formula & symmetry & functional & calculated electronic band gap [eV] \\
\hline
CsYGeI$_6$ & P312 & HSE06 & 3.78 \\
KScVCl6 & P-31c & HSE06 & 3.33 \\